First-principles data

formula, space group, method, remark, result
orthorhombic TiVSi2, #25, DFT-LDA, without LO-TO splitting, highest optical phonon frequency at Γ 454 cm⁻¹
orthorhombic Ga3Al3P4As2, #25, PBEsol+D3(BJ), -, direction-averaged hole mass mh (harmonic mean) 0.224 mₑ